crystal, case, functional, shortest C bond length at the most stable site at the domain wall [Å], C Bader charge at the energetically favored wall site [e], shortest C bond length in the preferred domain [Å], Bader charge of C in its preferred domain [e]
C dopant on the O site at the 180° (010) domain wall in orthorhombic Pca2_1 Hf0.5Zr0.5O2, "with the tetragonal pattern reversed and the polar layers in register, which is locally Pbca, cations ordered in planes that alternate along c, charge -2, defect at (0.25, 0.75, 0.25) of the non-polar parent's cell, 3-fold O site, one defect per 53 Å² of wall", r²SCAN+rVV10, 2.04, -1.84, 2.09, -1.89